Simulation summary

Compound	Space group	System	Theory	Remark	Result
nickel (Ni)	-	film, in (0001) orientation,, about 8 Å thick, with Pd for the outermost Ni	DFT-LDA	-	mean nearest-neighbor separation 2.410 Å; geometric thickness (center to center of the outermost atoms) 6.379 Å; nearest-neighbor distance between a substituted site and the rest of the film 2.617 Å
Au₅Ba	P6/mmm, hexagonal	-	DFT (PBEsol)	doubtful	average DOS within approximately ±0.4 eV of the Fermi level 0.354 states/eV per atom
ZrHfP₂Cl₂	Pm, monoclinic	two-dimensional structure, 1 layer	PBE+D3(BJ)	doubtful	valence band maximum below the vacuum level 6.58 eV
IrPd(101̄1) surface	R3̄m, rhombohedral	7.1 Å film	r2SCAN+SOC	-	work function φ 5.08 eV
BaSeS	Cc	-	DFT (PBEsol)	-	lowest zone-center optical phonon frequency (negative if imaginary) 54.69 cm⁻¹
CoIrSi₄(112̄0) surface	R3̄m, rhombohedral	5.8 Å film	DFT (PBEsol)	-	surface energy per unit area 1.70 J/m^2
nantokite (cuprous chloride)	-	(110) surface plane, 3.8 Å film	DFT (PBEsol)	-	EA 3.29 eV
germanium(II) oxide (GeO)	P4/nmm, tetragonal	two-dimensional structure, 2 layers	DFT-LDA	-	EA 4.00 eV